DFT results

3C-SiC (space group F-43m), Co on C's site, charge +2, 1 unpaired electron, Co relaxed off the site, like an interstitial beside a vacancy, no free-carrier scattering by r2SCAN + T-matrix and Boltzmann transport (remark: this method missed its lab check on dopants that give free carriers; the defect's scattering is probably a little low; leaves out scattering by the defect's spin or reorientation; may not be converged in the phonon mesh; rough, as it's largely extrapolated to long waves; rough, as a distortion around the defect is nearly unstable) -> 300 K lattice thermal conductivity at a defect density of 1E21 cm-3 41.6 W/m·K
β-gallia, Ga-site Be (Be_Ga), tetrahedral Ga site, charge +1, no free-carrier scattering, 1e20 defects/cm³, averaged over directions by r2SCAN + T-matrix and Boltzmann transport (remark: this method missed its lab check on dopants that give free carriers; the defect's scattering is probably a little low) -> lattice thermal conductivity at 300 K with defect scattering from force-constant changes only 14.1 W/m·K